Relaxed structures from a DFT study of these cases:
- an O vacancy with added NH near the interface of HfO2 on Si(001)
- an O vacancy near the interface of HfO2 on Si(001)

They can include metastable forms and reference structures, such as a clean host or a free molecule. Learned potentials proposed many of the starting structures, and made any amorphous part.

A periodic cell (H5Hf39NO89Si104), relaxed in HSE06:
238
Lattice="10.8885 0 0 0 10.8885 0 -0.3885 -0.5417 31.6355" pbc="T T T"
O 1.341 9.346 0.183
O 1.188 4.129 0.3
Si 7.631 8.382 0.39
Si 0.17 10.473 0.406
Si 5.359 10.706 0.448
Si 2.413 3.069 0.549
Si 5.833 4.969 0.733
Si 10.876 5.18 0.664
Si 2.396 8.216 0.719
Si 7.445 3.176 0.765
Si 1.242 1.308 1.688
Si 9.329 9.472 1.697
Si 6.537 1.329 1.863
Si 9.308 4.023 1.94
Si 3.98 4.098 1.938
Si 6.699 6.79 1.905
Si 3.931 9.497 1.905
Si 1.142 6.737 1.987
Si 8.02 -0.029 3.121
Si 2.552 0.012 3.193
Si 10.732 2.596 3.155
Si 5.288 8.115 3.244
Si 10.626 8.144 3.211
Si 5.218 2.65 3.297
Si 2.593 5.433 3.286
Si 8.053 5.467 3.306
Si 1.198 4.004 4.543
Si 1.159 9.512 4.531
Si 6.674 9.506 4.54
Si 3.878 1.308 4.644
Si 9.361 1.294 4.551
Si 6.633 4.054 4.583
Si 3.918 6.794 4.637
Si 9.386 6.795 4.669
Si 5.298 -0.053 5.93
Si 10.703 -0.048 5.935
Si 8.01 2.677 5.914
Si 10.764 5.387 5.939
Si 2.522 8.158 5.931
Si 2.53 2.685 5.968
Si 5.275 5.404 5.965
Si 7.992 8.159 5.959
Si 1.168 1.318 7.301
Si 6.648 1.318 7.298
Si 3.909 4.042 7.326
Si 9.374 4.036 7.277
Si 1.21 6.76 7.318
Si 6.639 6.783 7.301
Si 3.916 9.488 7.283
Si 9.358 9.492 7.328
Si 2.557 -0.036 8.627
Si 8.02 5.414 8.621
Si 7.995 -0.039 8.687
Si 5.284 2.672 8.668
Si 10.716 2.686 8.66
Si 2.565 5.406 8.698
Si 5.259 8.121 8.655
Si 10.717 8.115 8.672
Si 3.893 1.306 10.016
Si 9.369 1.334 10.029
Si 1.186 4.029 10.044
Si 6.666 4.069 9.984
Si 9.362 6.739 10.031
Si 1.221 9.486 9.996
Si 6.607 9.477 10.03
Si 3.944 6.76 10.051
Si 5.23 -0.052 11.39
Si -0.121 -0.028 11.35
Si 2.551 2.661 11.4
Si 8.026 2.74 11.353
Si 5.315 5.379 11.392
Si 10.729 5.396 11.415
Si 2.568 8.134 11.373
Si 7.949 8.069 11.365
Si 6.582 1.423 12.627
Si 9.363 9.465 12.594
Si 3.94 4.016 12.736
Si 1.253 6.752 12.738
Si 1.206 1.307 12.801
Si 9.376 4.045 12.805
Si 6.639 6.709 12.82
Si 3.889 9.46 12.797
Si 7.993 0.032 13.788
Si 10.694 8.115 13.978
Si 5.276 2.684 14.145
Si 2.654 5.398 14.112
Si 2.555 -0.052 14.195
Si -0.104 2.719 14.174
Si 8.008 5.348 14.225
Si 5.219 8.05 14.151
Si 6.691 9.575 15.126
Si 9.25 1.304 15.276
Si 1.126 9.398 15.433
Si 1.345 4.063 15.541
Si 9.494 6.725 15.452
Si 3.963 1.289 15.566
Si 6.582 4.026 15.624
Si 3.948 6.674 15.667
Si 8.133 8.339 16.403
Si 10.322 10.587 16.546
Si 5.569 -0.025 16.726
Si 7.689 2.279 16.748
Si 2.004 7.596 16.651
Si 0.381 5.829 16.769
Si 2.964 2.953 16.933
Si 5.129 5.136 17.197
O 9.173 9.481 17.192
O 6.664 1.084 17.303
O 6.981 7.692 17.302
N 4.074 3.929 17.795
H 8.402 2.806 17.939
O 10.549 0.421 18.014
O 5.021 9.901 17.964
H 2.186 8.04 18.051
O 2.268 2.242 18.25
O 0.112 5.39 18.323
O 5.809 5.812 18.552
Hf 5.986 8.01 18.994
Hf 9.192 10.249 19.294
Hf 0.935 1.395 19.445
O 7.699 8.991 19.411
O 1.663 10.311 19.536
H 1.81 4.78 19.562
O 3.922 7.959 19.576
Hf 3.68 10.049 19.683
O 10.532 2.87 19.795
O 8.534 6.183 19.81
O 8.061 0.922 19.902
O 4.322 1.125 19.886
Hf 3.984 3.189 19.923
Hf 10.037 4.887 20.009
O 5.969 3.042 20.084
O 2.464 4.67 20.263
O 10.098 8.769 20.28
Hf 6.793 5.022 20.442
O 5.471 9.82 20.65
O 8.455 3.804 20.677
O 10.449 0.384 20.778
Hf 6.229 0.966 20.78
O 6.497 7.178 20.763
O 2.013 2.006 21.044
O 4.753 5.123 20.999
Hf 3.382 6.747 21.16
Hf 8.377 7.879 21.172
Hf 9.2 2.032 21.383
O 0.395 5.246 21.509
Hf 0.838 9.6 21.454
O 1.51 7.669 21.55
O 2.929 10.129 21.612
O 7.644 9.887 21.881
O 7.319 1.958 22.212
O 3.886 3 22.161
Hf 1.691 3.765 22.308
O 9.145 6.322 22.367
O 4.412 7.759 22.372
O 6.846 4.963 22.49
O 5.223 0.562 22.645
O -0.221 2.831 22.571
Hf 3.185 0.918 22.709
O 10.171 8.719 22.815
Hf 5.736 9.184 22.751
O 2.986 5.485 22.87
Hf 0.163 6.755 22.969
Hf 4.953 4.551 23.169
O 7.436 7.969 23.243
O 1.048 -0.245 23.265
O 9.227 0.777 23.403
O 2.021 2.263 23.701
Hf 8.639 9.763 23.712
Hf 7.821 6.012 24.006
Hf 0.186 1.481 24.099
Hf 6.778 1.509 24.119
O 0.86 5.044 24.053
O 1.617 7.751 24.315
O 5.824 3.212 24.363
O 6.694 10.379 24.363
O 3.309 -0.214 24.48
O 5.723 5.996 24.506
O 9.924 6.652 24.811
O 5.001 8.623 24.761
Hf 2.595 6.028 24.933
O 3.628 4.286 25.034
O 8.53 4.417 25.223
Hf 1.66 9.604 25.242
O 0.236 2.867 25.545
O 5.184 1.319 25.665
O 8.848 9.625 25.7
O 0.737 0.417 25.793
O 7.986 1.534 25.779
Hf 10.509 4.814 25.762
O 7.658 7.048 25.827
Hf 4.759 10.277 25.917
Hf 5.686 7.264 26.086
Hf 4.406 3.035 26.323
O 1.411 5.695 26.534
O 3.659 6.856 26.464
Hf 9.42 7.782 26.555
O 0.344 8.733 26.699
O 3.04 9.515 26.782
Hf 7.829 3.29 26.905
O 5.959 4.169 26.891
O 6.231 9.202 27.051
Hf 8.021 -0.136 27.332
O 2.55 2.706 27.317
Hf 0.507 1.837 27.363
O 9.807 3.41 27.374
O 9.906 6.006 27.504
O 9.838 0.509 27.86
O 4.508 0.296 27.974
O 7.138 1.693 28.062
Hf 2.367 6.681 28.11
O 6.121 6.729 28.104
O 8.922 8.911 28.2
O 1.446 0.229 28.551
O 3.706 5.284 28.65
Hf -0.06 9.732 28.683
O 4.76 2.944 28.788
O 7.832 4.33 28.752
Hf 3.123 9.936 28.823
Hf 5.861 4.881 28.892
Hf 10.15 4.65 29.027
O 1.638 8.464 28.977
O 0.578 2.991 29.079
Hf 2.557 3.613 29.143
O 6.942 -0.463 29.194
O 1.244 5.374 29.172
O 4.354 8.416 29.223
Hf 6.339 8.471 29.179
Hf 5.652 1.157 29.292
O 7.468 7.366 30.495
O 10.239 10.231 30.52
O 4.436 -0.046 30.661
O 2.783 2.442 30.751
O 5.369 4.854 30.809
H 7.271 2.29 30.923
O 9.807 5.115 30.918
H 2.661 7 31.199
O 6.076 9.012 31.598

A periodic cell (H5Hf39NO89Si104), relaxed in HSE06:
238
Lattice="10.8885 0 0 0 10.8885 0 -0.3885 -0.5417 31.6355" pbc="T T T"
O 1.332 9.349 0.186
O 1.183 4.134 0.309
Si 7.636 8.389 0.403
Si 0.165 10.48 0.409
Si 5.368 10.717 0.447
Si 2.404 3.071 0.561
Si 5.832 4.969 0.741
Si 10.868 5.185 0.664
Si 2.392 8.221 0.714
Si 7.444 3.18 0.772
Si 1.233 1.312 1.692
Si 9.328 9.481 1.705
Si 6.535 1.336 1.87
Si 9.302 4.03 1.943
Si 3.974 4.104 1.941
Si 6.692 6.797 1.907
Si 3.929 9.507 1.894
Si 1.136 6.744 1.983
Si 8.015 -0.021 3.123
Si 2.547 0.016 3.188
Si 10.723 2.601 3.154
Si 5.277 8.124 3.238
Si 10.622 8.15 3.21
Si 5.212 2.657 3.296
Si 2.584 5.44 3.282
Si 8.045 5.473 3.305
Si 9.352 1.303 4.55
Si 1.187 4.013 4.535
Si 1.151 9.52 4.526
Si 6.663 9.514 4.533
Si 3.868 1.315 4.638
Si 6.622 4.063 4.58
Si 3.907 6.805 4.63
Si 9.376 6.805 4.663
Si 5.285 -0.045 5.92
Si 10.693 -0.041 5.928
Si 7.997 2.686 5.908
Si 10.752 5.395 5.928
Si 2.51 8.166 5.923
Si 7.979 8.167 5.95
Si 2.517 2.694 5.957
Si 5.261 5.413 5.956
Si 1.155 1.328 7.289
Si 6.632 1.327 7.287
Si 9.361 4.048 7.265
Si 3.889 4.054 7.313
Si 1.194 6.77 7.306
Si 6.625 6.793 7.289
Si 3.903 9.498 7.272
Si 9.342 9.502 7.317
Si 2.541 -0.028 8.613
Si 5.263 2.683 8.649
Si 10.702 2.697 8.642
Si 8.006 5.425 8.607
Si 5.244 8.131 8.639
Si 7.978 -0.03 8.672
Si 2.543 5.416 8.686
Si 10.699 8.123 8.657
Si 3.875 1.318 9.998
Si 9.353 1.347 10.005
Si 1.161 4.041 10.031
Si 6.644 4.08 9.959
Si 3.922 6.776 10.031
Si 9.343 6.751 10.017
Si 1.201 9.496 9.976
Si 6.588 9.485 10.014
Si 10.745 -0.017 11.323
Si 8.002 2.749 11.321
Si 5.212 -0.041 11.369
Si 2.527 2.668 11.379
Si 5.293 5.394 11.362
Si 10.702 5.405 11.404
Si 2.547 8.149 11.354
Si 7.931 8.081 11.351
Si 6.577 1.422 12.601
Si 9.341 9.485 12.572
Si 3.921 4.028 12.699
Si 1.231 6.766 12.714
Si 1.175 1.315 12.775
Si 9.325 4.057 12.781
Si 6.605 6.724 12.795
Si 3.862 9.486 12.776
Si 7.975 0.038 13.79
Si 10.674 8.139 13.944
Si -0.163 2.716 14.127
Si 5.263 2.69 14.093
Si 2.638 5.406 14.074
Si 5.199 8.083 14.119
Si 2.524 -0.033 14.181
Si 7.958 5.362 14.209
Si 6.666 9.587 15.128
Si 9.23 1.307 15.285
Si 9.45 6.757 15.396
Si 1.102 9.409 15.416
Si 3.976 1.306 15.521
Si 1.278 4.069 15.451
Si 6.544 4 15.608
Si 3.927 6.71 15.614
Si 8.099 8.343 16.413
Si 1.974 7.593 16.62
Si 10.308 10.585 16.555
Si 5.543 -0.022 16.731
Si 0.324 5.839 16.682
Si 7.667 2.279 16.759
Si 2.838 2.909 16.819
Si 5.116 5.202 17.13
O 9.158 9.474 17.185
O 6.63 1.094 17.303
O 6.961 7.677 17.314
N 3.832 4.097 17.713
H 8.366 2.827 17.946
O 4.986 9.9 17.949
O 10.557 0.388 18.026
H 2.164 8.006 18.029
O 2.16 2.138 18.077
H 3.127 4.709 18.139
O -0.008 5.387 18.197
O 5.754 5.783 18.531
Hf 5.979 7.992 19.035
Hf 9.221 10.216 19.312
O 7.721 8.96 19.414
Hf 0.979 1.369 19.451
O 1.671 10.273 19.55
O 3.91 7.898 19.579
Hf 3.684 10.012 19.7
O 10.575 2.829 19.791
O 8.087 0.888 19.89
O 4.346 1.08 19.917
O 8.594 6.142 19.857
Hf 10.126 4.848 19.955
O 6.007 3.015 20.065
Hf 3.99 3.183 20.228
O 10.115 8.738 20.312
O 2.509 4.574 20.462
Hf 6.851 4.96 20.468
O 5.493 9.736 20.617
O 8.522 3.778 20.664
O 6.528 7.12 20.748
O 10.481 0.363 20.784
Hf 6.256 0.894 20.781
O 2.117 2.001 21.024
O 4.834 5.062 21.07
Hf 3.353 6.63 21.152
Hf 8.39 7.843 21.178
Hf 9.22 2.006 21.381
O 0.358 5.275 21.531
Hf 0.862 9.575 21.476
O 1.531 7.645 21.586
O 2.954 10.087 21.627
O 7.632 9.888 21.891
O 7.327 1.926 22.197
O 4.061 2.886 22.262
Hf 1.673 3.81 22.264
O 4.431 7.682 22.337
O 9.151 6.352 22.428
O 6.915 4.94 22.513
O 5.251 0.47 22.646
O -0.208 2.82 22.552
Hf 3.206 0.87 22.744
Hf 5.716 9.121 22.76
O 3.045 5.438 22.932
O 10.199 8.737 22.858
Hf 0.17 6.765 23.002
Hf 5.028 4.533 23.238
O 1.091 -0.241 23.263
O 7.432 7.965 23.251
O 9.246 0.767 23.406
O 2.044 2.265 23.66
Hf 8.633 9.758 23.719
Hf 7.852 6.013 24.032
Hf 0.223 1.484 24.087
Hf 6.787 1.492 24.107
O 0.876 5.049 24.061
O 5.985 3.247 24.423
O 1.646 7.732 24.35
O 6.69 10.36 24.425
O 3.321 -0.25 24.491
O 5.751 5.996 24.526
O 9.947 6.653 24.846
O 4.993 8.593 24.764
Hf 2.624 5.997 24.95
O 3.682 4.254 25.091
O 8.564 4.421 25.23
Hf 1.674 9.585 25.263
O 0.267 2.861 25.545
O 5.141 1.333 25.606
O 8.872 9.612 25.709
O 0.751 0.409 25.792
O 7.998 1.513 25.775
Hf 10.533 4.804 25.774
O 7.67 7.046 25.853
Hf 4.799 10.272 25.9
Hf 5.695 7.257 26.11
Hf 4.404 3.004 26.403
O 3.674 6.834 26.49
O 1.43 5.662 26.551
Hf 9.433 7.773 26.574
O 0.362 8.724 26.729
O 3.071 9.497 26.784
Hf 7.823 3.285 26.868
O 5.962 4.175 26.918
O 6.242 9.191 27.058
Hf 8.038 -0.138 27.322
O 2.538 2.695 27.349
Hf 0.508 1.827 27.362
O 9.803 3.388 27.365
O 9.92 5.993 27.517
O 9.849 0.496 27.866
O 4.524 0.31 27.952
O 7.133 1.693 28.039
Hf 2.359 6.659 28.122
O 6.131 6.726 28.127
O 8.929 8.903 28.217
O 1.458 0.218 28.555
O 7.848 4.321 28.749
O 3.701 5.277 28.681
Hf -0.047 9.724 28.695
O 4.757 2.939 28.786
Hf 3.142 9.928 28.802
Hf 5.875 4.879 28.899
Hf 10.121 4.627 29.028
O 1.664 8.457 28.99
O 0.56 2.977 29.089
O 6.96 -0.455 29.193
Hf 2.533 3.613 29.167
O 1.232 5.36 29.189
Hf 6.372 8.476 29.186
Hf 5.665 1.154 29.286
O 4.395 8.447 29.255
O 7.485 7.368 30.514
O 10.235 10.24 30.525
O 4.459 -0.022 30.665
O 2.775 2.438 30.766
O 5.379 4.843 30.816
H 7.269 2.297 30.93
O 9.794 5.11 30.921
H 2.656 7.002 31.197
O 6.094 9.027 31.612

A periodic cell (H5Hf39NO89Si104, charge -1, net moment 1 μB), relaxed in HSE06:
238
Lattice="10.8885 0 0 0 10.8885 0 -0.3885 -0.5417 31.6355" pbc="T T T"
O 6.579 9.642 0.075
O 1.41 9.387 0.174
O 1.227 4.162 0.326
Si 7.685 8.421 0.419
Si 0.21 10.483 0.4
Si 2.433 3.078 0.569
Si 5.502 10.809 0.551
Si 5.885 4.973 0.744
Si 0.016 5.208 0.665
Si 2.469 8.264 0.716
Si 7.516 3.2 0.807
Si 1.264 1.325 1.699
Si 9.394 9.486 1.725
Si 4.027 4.104 1.942
Si 6.735 6.814 1.909
Si 3.999 9.556 1.905
Si 6.645 1.386 1.98
Si 9.358 4.063 1.977
Si 1.198 6.775 1.97
Si 2.592 0.039 3.199
Si 8.106 -0.011 3.176
Si 10.773 2.621 3.176
Si 5.327 8.148 3.247
Si 10.688 8.164 3.226
Si 5.264 2.693 3.342
Si 2.637 5.457 3.276
Si 8.087 5.503 3.324
Si 1.242 4.035 4.546
Si 1.206 9.542 4.544
Si 9.422 1.323 4.592
Si 6.672 4.099 4.614
Si 3.955 6.823 4.637
Si 6.718 9.527 4.553
Si 3.911 1.336 4.657
Si 9.427 6.827 4.678
Si 5.332 -0.03 5.934
Si 8.045 2.705 5.931
Si 10.798 5.41 5.941
Si 2.56 8.183 5.937
Si 10.756 -0.024 5.961
Si 2.565 2.715 5.978
Si 5.307 5.443 5.981
Si 8.031 8.184 5.973
Si 1.21 1.349 7.317
Si 6.675 1.345 7.304
Si 3.939 4.074 7.333
Si 9.408 4.066 7.286
Si 1.236 6.79 7.316
Si 6.674 6.815 7.316
Si 3.953 9.513 7.29
Si 9.39 9.521 7.339
Si 2.592 -0.013 8.635
Si 8.048 5.438 8.63
Si 8.019 -0.013 8.69
Si 5.309 2.698 8.672
Si 10.746 2.714 8.665
Si 2.587 5.439 8.694
Si 10.739 8.135 8.677
Si 5.291 8.151 8.664
Si 3.919 1.334 10.022
Si 9.39 1.362 10.023
Si 1.208 4.069 10.039
Si 6.687 4.095 9.987
Si 3.963 6.789 10.048
Si 9.378 6.766 10.044
Si 1.244 9.507 9.99
Si 6.632 9.507 10.04
Si -0.105 -0.008 11.334
Si 8.042 2.759 11.35
Si 5.25 -0.029 11.395
Si 2.572 2.702 11.387
Si 5.323 5.403 11.386
Si 10.747 5.42 11.419
Si 7.961 8.093 11.383
Si 2.586 8.157 11.371
Si 6.603 1.442 12.628
Si 9.392 9.491 12.594
Si 3.959 4.042 12.739
Si 1.28 6.769 12.737
Si 1.211 1.345 12.758
Si 9.382 4.067 12.797
Si 6.619 6.737 12.826
Si 3.894 9.49 12.795
Si 8.003 0.039 13.791
Si -0.15 8.142 13.975
Si 5.294 2.704 14.141
Si 2.661 5.409 14.12
Si 2.568 0.014 14.156
Si -0.106 2.719 14.151
Si 7.995 5.367 14.202
Si 5.194 8.078 14.175
Si 6.682 9.598 15.129
Si 9.245 1.324 15.275
Si 9.468 6.773 15.386
Si 1.113 9.52 15.367
Si 1.335 4.051 15.505
Si 3.965 1.325 15.553
Si 6.599 4.035 15.623
Si 3.948 6.661 15.696
Si 8.113 8.353 16.404
Si 10.311 -0.281 16.55
Si 5.549 -0.006 16.721
Si 0.245 5.757 16.689
Si 7.689 2.288 16.756
Si 2.945 2.963 16.933
Si 5.137 5.114 17.203
Si 2.122 7.106 17.156
O 9.176 9.481 17.175
O 6.65 1.1 17.289
O 6.965 7.7 17.297
N 4.066 3.922 17.787
H 1.871 8.423 17.79
O 4.992 9.917 17.94
O 10.537 0.417 18.019
H 8.398 2.801 17.95
O 10.622 5.213 18.119
O 2.228 2.209 18.203
H 2.518 6.196 18.284
O 5.822 5.8 18.546
Hf 5.975 8.005 19.017
Hf 9.188 10.228 19.3
O 7.709 8.961 19.4
Hf 0.948 1.367 19.452
O 3.905 7.939 19.548
O 1.639 10.273 19.528
Hf 3.662 10.025 19.68
O 10.52 2.8 19.811
O 8.036 0.887 19.893
O 4.276 1.109 19.899
O 8.551 6.155 19.864
Hf 3.909 3.236 19.967
Hf 10.054 4.819 19.958
O 5.953 3.031 20.065
O 10.101 8.733 20.263
Hf 6.799 4.989 20.436
O 2.436 4.547 20.459
O 8.457 3.769 20.644
O 5.471 9.787 20.602
O 10.436 0.345 20.783
Hf 6.188 0.994 20.75
O 6.498 7.173 20.772
O 2.029 1.952 21.049
O 4.771 5.093 20.982
Hf 3.301 6.619 21.081
Hf 8.391 7.842 21.175
Hf 9.185 1.998 21.372
Hf 0.825 9.556 21.445
O 0.32 5.252 21.519
O 1.478 7.629 21.549
O 2.909 10.101 21.609
O 7.628 9.834 21.878
O 7.295 1.955 22.187
O 3.972 2.919 22.191
Hf 1.667 3.778 22.237
O 4.364 7.691 22.276
O 9.096 6.303 22.42
O 6.836 4.938 22.483
O 5.234 0.51 22.617
O -0.245 2.802 22.553
Hf 3.205 0.918 22.667
Hf 5.692 9.087 22.684
O 10.114 8.681 22.795
O 3.006 5.452 22.894
Hf 0.121 6.726 22.971
Hf 4.953 4.502 23.164
O 0.984 -0.327 23.284
O 7.388 7.94 23.271
O 9.186 0.757 23.402
O 2.011 2.219 23.659
Hf 8.592 9.736 23.698
O 0.839 5.025 24.042
Hf 7.778 5.987 24.009
Hf 0.186 1.457 24.064
Hf 6.756 1.489 24.079
O 1.592 7.706 24.317
O 3.282 -0.254 24.438
O 5.903 3.225 24.385
O 6.633 10.353 24.391
O 5.677 5.968 24.504
O 4.955 8.559 24.714
O 9.897 6.628 24.828
Hf 2.583 5.977 24.906
O 3.61 4.222 25.047
O 8.509 4.39 25.203
Hf 1.627 9.58 25.175
O 0.207 2.834 25.523
O 5.122 1.317 25.6
Hf 10.478 4.778 25.74
O 8.808 9.584 25.693
O 0.726 0.395 25.783
O 7.952 1.501 25.765
Hf 4.782 10.25 25.815
O 7.612 6.99 25.864
Hf 5.636 7.232 26.08
Hf 4.36 2.991 26.355
O 1.378 5.612 26.51
O 3.619 6.792 26.478
Hf 9.383 7.748 26.544
O 0.306 8.713 26.687
O 3.051 9.437 26.699
Hf 7.773 3.279 26.857
O 5.907 4.169 26.891
O 6.187 9.176 27.024
Hf 7.99 -0.133 27.29
Hf 0.465 1.808 27.335
O 2.49 2.673 27.324
O 9.755 3.366 27.35
O 9.888 5.972 27.502
O 9.811 0.465 27.848
O 4.464 0.299 27.933
O 7.118 1.705 28.038
Hf 2.261 6.586 28.072
O 6.03 6.733 28.134
O 8.882 8.871 28.201
O 1.416 0.18 28.526
Hf 3.073 9.869 28.645
O 7.799 4.336 28.728
O 3.636 5.263 28.696
Hf -0.103 9.691 28.661
O 4.706 2.936 28.76
Hf 5.81 4.869 28.879
O 1.626 8.391 28.921
Hf 10.063 4.596 29.013
O 6.942 -0.452 29.139
O 0.509 2.935 29.08
Hf 2.486 3.573 29.151
O 1.169 5.308 29.173
Hf 6.373 8.486 29.163
Hf 5.613 1.143 29.259
O 4.426 8.609 29.379
O 7.483 7.408 30.521
O 10.242 10.199 30.518
O 4.675 0.193 30.839
O 2.756 2.42 30.755
O 5.403 4.824 30.814
O 9.795 5.085 30.924
H 7.36 2.284 30.985
H 2.728 7.036 31.201

A periodic cell (H5Hf39NO89Si104, charge -2), relaxed in HSE06:
238
Lattice="10.8885 0 0 0 10.8885 0 -0.3885 -0.5417 31.6355" pbc="T T T"
O 1.43 9.413 0.181
O 6.605 9.693 0.196
O 1.231 4.184 0.351
Si 7.685 8.453 0.445
Si 0.214 10.492 0.396
Si 2.427 3.088 0.598
Si 5.53 10.866 0.611
Si 5.897 4.989 0.74
Si 0.014 5.23 0.67
Si 2.49 8.295 0.729
Si 7.535 3.224 0.831
Si 1.253 1.34 1.714
Si 9.408 9.503 1.741
Si 4.037 4.125 1.948
Si 6.735 6.832 1.917
Si 4.005 9.596 1.926
Si 6.667 1.432 2.035
Si 9.364 4.095 2.003
Si 1.205 6.803 1.97
Si 8.126 0.012 3.198
Si 2.589 0.064 3.218
Si 10.775 2.645 3.194
Si 10.701 8.186 3.24
Si 2.644 5.483 3.277
Si 8.087 5.532 3.342
Si 5.331 8.174 3.257
Si 5.269 2.733 3.373
Si 9.43 1.349 4.615
Si 1.25 4.063 4.554
Si 6.676 4.134 4.64
Si 3.959 6.85 4.644
Si 1.21 9.566 4.564
Si 6.725 9.552 4.564
Si 3.911 1.366 4.672
Si 9.431 6.856 4.691
Si 5.335 -0.004 5.943
Si 8.048 2.731 5.947
Si 10.763 0.003 5.981
Si 2.567 2.746 5.994
Si 10.803 5.437 5.95
Si 5.309 5.478 5.999
Si 2.566 8.205 5.95
Si 8.036 8.213 5.986
Si 1.212 1.38 7.333
Si 6.676 1.371 7.316
Si 3.942 4.104 7.348
Si 9.413 4.095 7.296
Si 1.241 6.813 7.33
Si 6.676 6.849 7.33
Si 3.954 9.541 7.299
Si 9.393 9.55 7.354
Si 2.597 0.019 8.645
Si 8.052 5.467 8.636
Si 8.02 0.015 8.704
Si 5.31 2.725 8.683
Si 10.742 2.741 8.679
Si 2.589 5.461 8.713
Si 5.289 8.181 8.677
Si 10.747 8.165 8.686
Si 3.922 1.362 10.036
Si 9.384 1.395 10.041
Si 6.691 4.124 9.992
Si 9.387 6.793 10.044
Si 1.246 9.545 9.999
Si 6.627 9.538 10.048
Si 1.212 4.083 10.057
Si 3.963 6.819 10.063
Si -0.102 0.032 11.346
Si 5.252 0.005 11.41
Si 2.57 2.713 11.414
Si 8.029 2.788 11.369
Si -0.138 5.443 11.421
Si 5.328 5.427 11.392
Si 7.964 8.121 11.37
Si 2.586 8.197 11.379
Si 9.372 9.534 12.578
Si 6.578 1.486 12.659
Si 3.962 4.065 12.746
Si 1.268 6.809 12.73
Si 1.219 1.355 12.806
Si 9.39 4.09 12.801
Si 6.641 6.762 12.813
Si 3.898 9.524 12.809
Si 8.002 0.087 13.79
Si 10.696 8.179 13.943
Si 2.678 5.464 14.098
Si 5.225 8.105 14.148
Si 2.562 0.009 14.215
Si 5.244 2.715 14.192
Si -0.099 2.761 14.172
Si 8.003 5.387 14.196
Si 6.68 9.643 15.118
Si 9.259 1.345 15.288
Si 9.461 6.801 15.383
Si 1.13 9.436 15.407
Si 1.351 4.132 15.495
Si 6.596 4.073 15.613
Si 3.901 1.346 15.657
Si 3.966 6.729 15.67
Si 8.094 8.379 16.395
Si 10.323 10.594 16.528
Si 1.994 7.632 16.622
Si 5.541 0.014 16.733
Si 0.337 5.892 16.662
Si 7.684 2.319 16.751
Si 2.917 3.086 16.986
Si 5.172 5.192 17.192
O 9.175 9.489 17.159
O 6.636 1.141 17.273
O 6.941 7.741 17.285
N 4.105 4.013 17.765
H 8.394 2.841 17.942
O 5.068 9.9 17.944
O 10.586 0.392 17.99
H 2.14 8.073 18.024
H 2.74 0.292 18.159
O -0.048 5.42 18.153
O 2.166 2.594 18.346
O 5.874 5.836 18.536
Hf 5.964 8.064 19.032
Hf 9.241 10.189 19.301
Hf 1.078 1.243 19.37
O 7.749 8.935 19.4
O 3.872 7.907 19.527
Hf 3.56 10.052 19.58
O 10.592 2.742 19.738
O 1.494 10.07 19.654
O 8.053 0.839 19.821
Hf 3.888 3.256 19.934
Hf 10.128 4.771 19.883
O 8.605 6.12 19.867
O 4.251 1.122 19.996
O 5.949 3.024 20.016
O 10.097 8.678 20.295
Hf 6.82 4.975 20.389
O 8.487 3.734 20.516
O 2.431 4.583 20.471
O 5.452 9.771 20.535
Hf 6.199 0.972 20.696
O 10.445 0.322 20.772
O 6.508 7.169 20.761
O 2.012 1.924 21.032
O 4.783 5.085 20.952
Hf 3.305 6.602 21.065
Hf 8.405 7.796 21.169
Hf 9.232 1.987 21.26
O 0.277 5.181 21.518
Hf 0.809 9.483 21.489
O 1.47 7.559 21.589
O 2.899 10.108 21.602
O 7.619 9.803 21.875
O 7.35 1.926 22.101
O 3.946 2.932 22.162
Hf 1.662 3.731 22.219
O 4.37 7.662 22.268
O 6.85 4.939 22.434
O 9.085 6.257 22.442
O -0.258 2.743 22.54
O 5.283 0.513 22.588
Hf 3.251 0.924 22.594
Hf 5.688 9.066 22.62
O 10.072 8.605 22.813
O 3.014 5.411 22.903
Hf 0.108 6.662 22.976
Hf 4.978 4.472 23.127
O 7.364 7.906 23.277
O 0.906 10.471 23.343
O 9.131 0.722 23.468
O 2.001 2.151 23.627
Hf 8.573 9.683 23.698
Hf 6.826 1.463 23.998
O 0.833 4.965 24.039
Hf 7.763 5.953 23.997
Hf 0.169 1.405 24.052
O 6.013 3.205 24.264
O 1.586 7.645 24.341
O 3.277 -0.281 24.391
O 6.611 10.334 24.391
O 5.656 5.93 24.493
O 4.947 8.532 24.683
O 9.892 6.58 24.842
Hf 2.586 5.904 24.892
O 3.626 4.144 25.064
Hf 1.625 9.547 25.147
O 8.498 4.358 25.202
O 0.184 2.783 25.517
O 5.109 1.339 25.557
Hf 10.463 4.729 25.737
O 8.787 9.542 25.7
Hf 4.797 10.252 25.736
O 0.744 0.366 25.802
O 7.931 1.462 25.785
O 7.589 6.952 25.868
Hf 5.608 7.216 26.045
Hf 4.3 2.92 26.412
O 1.37 5.532 26.504
O 3.604 6.743 26.473
Hf 9.364 7.709 26.537
O 0.289 8.679 26.695
O 3.076 9.396 26.653
Hf 7.741 3.244 26.832
O 5.871 4.108 26.883
O 6.172 9.165 27.003
Hf 7.969 -0.151 27.272
Hf 0.434 1.767 27.331
O 9.728 3.327 27.347
O 2.439 2.635 27.357
O 9.882 5.935 27.506
O 9.797 0.416 27.85
O 4.433 0.317 27.911
Hf 2.222 6.532 28.047
O 7.111 1.694 28.057
O 5.986 6.708 28.12
O 8.86 8.82 28.208
O 1.406 0.132 28.528
Hf -0.117 9.645 28.649
Hf 3.063 9.83 28.574
O 7.774 4.327 28.716
O 3.597 5.231 28.708
O 4.672 2.916 28.779
Hf 5.778 4.84 28.858
O 1.636 8.343 28.904
Hf 10.019 4.559 29.01
O 6.932 -0.471 29.125
O 0.464 2.897 29.099
Hf 6.383 8.468 29.112
Hf 2.434 3.546 29.175
O 1.133 5.272 29.181
Hf 5.598 1.119 29.251
O 4.461 8.684 29.414
O 7.453 7.45 30.544
O 10.233 10.173 30.516
O 2.731 2.406 30.781
O 5.412 4.824 30.809
O 4.747 0.272 30.91
O 9.778 5.074 30.928
H 7.405 2.289 31.025
H 2.757 7.063 31.222
